Computed values

formula  symmetry  case  method  electronic density of states near the Fermi level (within about 0.4 eV) [states/eV per atom]
RuIr3Ni4Ge4  P3m1  on the lattice of RuCo3Ni4Ge4  DFT-PBEsol  0.624